Simulation summary

When a surface W atom (bonded to 10 W, and to N of the adsorbate; 0.1 Å above the adsorbate-free surface's top heavy atom; one of 2 alike) beside the adsorbed product of the step SiMe3(NMe2) → SiMe3* + NMe2* on clean W(110) (θ = 0.88 nm⁻²) is calculated with PBEsol ΔSCF on r²SCAN+rVV10 geometries (remark: its lab check passed, but had no case like this; the product may have lower forms), the core-level W 4f7/2 binding energy (from the Fermi level, calibrated to one measured line) is 31.22 eV and the core-level W 4f7/2 binding-energy shift (relative to the substrate's own line) is -0.17 eV.